compound & symmetry & case & functional & remark & ²⁹Si principal hyperfine coupling constant (smallest in magnitude) [MHz] & ²⁹Si principal hyperfine coupling constant (intermediate in magnitude) [MHz] & ²⁹Si A-tensor eigenvalue of greatest magnitude [MHz] \\
\hline
4H-SiC & No. 186 & beryllium-chlorine pair (Be_Si–Cl_C), 4H polytype, charge 0, spin 1/2, on the hexagonal site of C and the quasi-cubic site of Si, about C1 symmetry, nucleus: Si with 4 C at 1.88 to 1.89 Å and 1 Si at 2.63 Å, 2.63 Å from the atom with the most spin & hybrid DFT (HSE06) & rough, as it's sensitive to the k-mesh; the isotropic part lacks core polarization & -36.2 & -36.4 & -40.6 \\